First-principles data

crystal	space group	case	functional	remark	result
LaAuBi₂	No. 129	barium dopant on a lanthanum site, 1 out of 8	DFT (r2SCAN)	-	density of states within about 0.4 eV of the Fermi energy 0.417 states/eV per atom
Cu₂I₃	No. 9	-	PBEsol+D3(BJ)	-	density of states within about 0.4 eV of the Fermi energy 0.926 states/eV per atom
Co₇Cu	No. 225	neutral copper vacancy, 32-atom simulation cell	DFT (PBEsol)	-	density of states within about 0.4 eV of the Fermi energy 1.210 states/eV per atom; spin polarization ratio near the Fermi energy -66.70 %; largest local spin magnetic moment μ_spin 1.724 μ_B
PdPt₅B₄	No. 5	-	PET-OMAD-S (machine-learned potential)	-	B_0 247 GPa
(101)-oriented CaPb surface	No. 123	11.2 Å slab	DFT (PBEsol)	-	surface energy per unit area 0.6 J/m2
silver gallium telluride	No. 122	cobalt dopant on a silver site, 1 out of 10	DFT (r2SCAN)	doubtful: the moment doesn't fit the electron count, so bands are partly filled on this k-mesh	total spin magnetic moment of the cell 2.25 μ_B; largest local spin magnetic moment μ_spin 2.065 μ_B
HfTe	P4/nmm	-	DFT-LDA	-	density of states within about 0.4 eV of the Fermi energy 0.689 states/eV per atom
BaRh₂GaAs	No. 107	mercury dopant on a gallium site, 1 out of 5	optB88-vdW	-	density of states within about 0.4 eV of the Fermi energy 0.344 states/eV per atom